Computed values

Compound	Space group	Case	Functional	Result
AlNbN$_2$Br$_2$	Pm	biaxially strained by +1% in the (100) plane, cell otherwise fixed	PBE0@PBE	calculated E$_g$ (direct) 3.963 eV
LaScAl$_2$O$_6$	Imm2	-	PBEsol	E$_{form}$ -3.35 eV per atom
MgFeO2	Pmmm	+0.5% biaxial strain in the (001) plane	LDA	atomic volume 9.1 Å^3/atom
Li$_2$Ta$_2$P$_3$Cl$_3$	Amm2	-	PBE	E$_{form}$ -0.59 eV per atom